Computed values

| compound | space group | theory | calculated Eg^dir [eV] |
|---|---|---|---|
| PbGaAlS4 | P4/nbm | HSE06 | 2.895 |